| compound | space group | functional | calculated direct gap Eg,dir [eV] |
|---|---|---|---|
| Zn2InNO2 | Cmc21 | DFT-HSE06 | 1.692 |